Calculated properties

compound	symmetry	case	theory	result	lab value
BeCu24Dy4Na3O32	No. 146	-	r2SCAN+U	calculated density 6.78 g/cm3; E_hull (compound itself excluded from the hull) 62 meV/atom	-
NiCuO2	No. 166	-	DFT-r2SCAN	magnetic moment per atom 0.25 μB per atom	-
GaBe2LiSe4	No. 82	-	DFT-r2SCAN	ε_∞ (r2SCAN) 5.73	-
Mg3Bi5Ba8O24	No. 221	-	DFT-r2SCAN	theoretical band-gap energy 0.00 eV	-
PdAg24S7Br8(1-11) surface	No. 2	-	DFT-r2SCAN	E_surf 0.14 J m⁻²	-
IrSrBa(10-4) surface	No. 11	-	r2SCAN+rVV10	work function 2.49 eV	-
Hf8Te7	I4mm	-	r2SCAN+D4	energy cost of exfoliation per unit area (ΔE_exf) 18.7 meV/Å²; exfoliation energy excluding the vdW contribution 7.5 meV/Å²	-
AlPO4	P-1	no spin	r2SCAN+rVV10	theoretical band-gap energy 6.17 eV	AlPO4 (phase not stated): optical gap = 8.1 eV